Q: What does r2SCAN give for the sodium lithium palladium fluoride NaLiPdF$_{5}$ (C2/c)?
A: The hull distance is 28 meV/atom, the atomisation energy per atom is 3.69 eV atom⁻¹ and the calculated density is 3.60 g cm⁻³.

Q: What does r2SCAN give for the lanthanum rhodium iridium boride La$_{2}$Rh$_{2}$Ir$_{3}$B$_{4}$ (Fmmm)?
A: The real part of the dielectric constant at a wavelength of 633 nm is 2.6 and the imaginary part of the dielectric constant at a wavelength of 633 nm is 22.